DFT results

Task: estimate the HISS result for Si on C's site near the interface of nitrided SiO2 on the polar faces of 4H-SiC (0.4 Å into the 4H-SiC from interface 2, the C face, (000-1), of 4H-SiC against nitrided SiO2, at a site bonded to 1 O + 3 Si) (remark: one site in one model; shallow levels aren't counted; includes a wider rearrangement of the stack).
Answer: stable charge with the Fermi level at the VBM of 4H-SiC 2 e and stable charge with the Fermi level at the CBM of 4H-SiC 0.00 e

Q: What does HSE06 hybrid DFT give for a C vacancy near the interface of Al2O3 on 4H-SiC(0001) (1.4 Å into the 4H-SiC from interface 1, the Si face, (0001), of 4H-SiC against Al2O3, at a site bonded to 4 Si) (remark: one site in one model; shallow levels aren't counted; the defect moves or rebonds away from this site)?
A: The stable charge with the Fermi level at the VBM of 4H-SiC is 4 e and the stable charge with the Fermi level at the CBM of 4H-SiC is -2 e.